## HfO<sub>2</sub>(001) (monoclinic, fluorinated, bridging F: 7.6 nm⁻²), surface F atom (bonded to 2 Hf; level with the surface's top heavy atom; one of 4 alike)
r2SCAN ΔSCF on r2SCAN+rVV10 geometries results
remark: its lab check passed, but had no case like this; one of several forms of this termination; the surface is metastable, as it has a lower form
F 1s XPS binding energy on the vacuum scale with single-line experimental calibration: 690.91 eV